Simulation summary

| Compound | Theory | Remark | Thermochemical onset at 0 K [eV] |
|---|---|---|---|
| gas-phase dissociative electron attachment e⁻ + Mo(NtBu)2F2 → Mo(NtBu)F2 + NtBu⁻ | PBE0-D3(BJ)//ωB97X-D3(BJ) | not checked against measurements; the double hybrid and the other functionals disagree | 4.22 |
| gas-phase ion-pair formation e⁻ + IrCp(CO) → IrCp⁻ + CO⁺ + e⁻ | r²SCAN-D4//ωB97X-D3(BJ) | not checked against measurements; a ground state's spin is unsure | 15.94 |